CdPb3O4, sheet, +0.8% biaxial strain in its plane by PBEsol → electron affinity χ 2.5 eV
GeS, sheet by PBE (remark: doubtful: it relaxed to a cell whose proportions differ from the given one's by over 8%) → electron affinity χ 3.3 eV
Sn3PtS8, 2D form by WC → electron affinity χ 5.0 eV
BiAs2SbSe3Te3, 2D form by PBEsol (remark: doubtful) → electron affinity χ 4.7 eV